First-principles data

| formula | symmetry | case | theory | workfunction [eV] |
|---|---|---|---|---|
| SrZn2AlGe(0 0 1) surface | Imm2 | top layer a half-occupied layer of Sr, then Ge | r2SCAN meta-GGA | 2.38 |
| eta-carbide-type Ti4Ir2O(1 1 1) surface | - | top layer Ir, then 3 Ti | r2SCAN meta-GGA | 3.99 |
| ScCoSi2(0 0 1) surface | Cmcm | top layer Si, then ScCo | r2SCAN meta-GGA | 4.42 |
| Th6Mn23-type Zr6Fe23(1 1 0) surface | - | top layer Zr2Fe11, then 2 Fe | r2SCAN meta-GGA | 4.22 |
| Y4ScRh5(1 1 0) surface | P4/mmm | top layer Y4ScRh5, then Y4ScRh5 | r2SCAN meta-GGA | 3.59 |
| La3Ag | P4/mmm | (102) surface, ending in La over LaAg | r2SCAN meta-GGA | 2.98 |
| TbCu4Al8(1 0 0) surface | I4/mmm | top layer a half-occupied layer of Al, then TbAl4 | r2SCAN meta-GGA | 4.08 |
| MgRh6As4 | P-6m2 | (11-20) surface, ending in Rh over RhAs | r2SCAN meta-GGA | 4.79 |
| Cr4AlB6 | Cmmm | (010) surface, ending in half a plane of Al over Cr | r2SCAN meta-GGA | 3.96 |
| Li3Au | Fm-3m | (111) surface, ending in Li over Li and Au | r2SCAN meta-GGA | 2.74 |
| U2SbN2 | I4/mmm | (101) surface, ending in half a plane of Sb over N | r2SCAN meta-GGA | 4.28 |
| CaNi2Si2(1 0 1) surface | I4/mmm | top layer a half-occupied layer of Ca, then Ni | r2SCAN meta-GGA | 2.72 |
| Bi10Se3(0001) surface | R-3m | top layer Bi, then Bi, Bi, Bi and Se | r2SCAN+rVV10 | 4.16 |
| ScV2Al20 | Fd-3m | (100) surface, ending in 2 Al over ScAl4 | r2SCAN meta-GGA | 4.36 |
| cubic Laves phase yttrium dialuminide(1 1 0) surface | - | top layer Al, then YAl | r2SCAN meta-GGA | 4.38 |
| Mn3Ni2RhP3 | Amm2 | (011) surface, ending in Mn over P and Rh | r2SCAN meta-GGA | 4.44 |
| Cr4Al11(0 0 1) surface | P-1 | top layer Cr, then Al | r2SCAN meta-GGA | 4.27 |
| vasilite (Pd16S7) | - | (1 1 1) face, top layer Pd, then 3 Pd, 3 S and 9 Pd | r2SCAN meta-GGA | 5.09 |
| CaBe2Ge2-type LaPt2Ge2(1 0 0) surface | - | top layer LaPt2Ge2, then LaPt2Ge2 | r2SCAN meta-GGA | 4.07 |
| Mg8Rh2Pd(1 1 -1) surface | C2/m | top layer Mg, then Mg and Mg | r2SCAN meta-GGA | 3.28 |
| Fe3Al2Si3 | P-1 | (010) surface, ending in Si over Al | r2SCAN meta-GGA | 4.79 |
| Co2Al5(10-10) surface | P6_3/mmc | top layer 2 Al, then Al | r2SCAN meta-GGA | 4.03 |
| PuS | R-3m | (0001) surface, ending in Pu over S | r2SCAN meta-GGA | 3.25 |
| ThSiSe(1 0 1) surface | I4/mmm | top layer Si, then Se | r2SCAN meta-GGA | 4.92 |
| Pd7Se4(0 1 0) surface | P2_12_12 | top layer Pd, then PdSe2 | r2SCAN meta-GGA | 5.21 |
| ZrTaSb | I4/mmm | (110) surface, ending in half a plane of Ta over ZrSb | r2SCAN meta-GGA | 3.90 |
| GdIr2(1 1 1) surface | Fd-3m | top layer a half-occupied layer of Gd, then Ir | r2SCAN meta-GGA | 3.70 |
| RuN2 | Pnnm | (110) surface, ending in N over 2 Ru | r2SCAN meta-GGA | 4.81 |
| EuRhGe3(1 0 1) surface | I4mm | top layer Ge, then Ge and Rh | r2SCAN meta-GGA | 4.67 |
| ScAlGe(0 1 0) surface | Cmcm | top layer Sc, then Ge | r2SCAN meta-GGA | 2.92 |
| TiFeP(1 0 0) surface | Pnma | top layer a half-occupied layer of Ti, then Ti | r2SCAN meta-GGA | 3.36 |
| Fe5Ga2Si | I4/mmm | (100) surface, ending in Fe5Ga2Si over Fe5Ga2Si | r2SCAN meta-GGA | 4.56 |